Simulation summary

## delafossite InAgO2 [R-3m], Se substitutional on Ag, 1 of 16 replaced
HSE06 results
remark: doubtful
computed width of the largest electronic gap close to E_F: 0.750 eV
computed gap between the highest occupied and lowest unoccupied levels: 0.750 eV
experiment: undoped InAgO2 (α, delafossite, R-3m): band gap = 1.92 eV

## LaAu4AgGa2 [R-3m]
r2SCAN results
remark: doubtful
DOS within ~0.4 eV of E_F: 0.334 states/eV per atom

## Ir3Sc2Y [P4/mmm], (101) face, slab thickness = 12.3 Å
r2SCAN results
surface energy per unit area: 2.14 J/m^2

## CrMoW [P3m1]
PBEsol results
lowest Γ-point phonon frequency excluding acoustic modes (imaginary reported as negative): 155.0 cm-1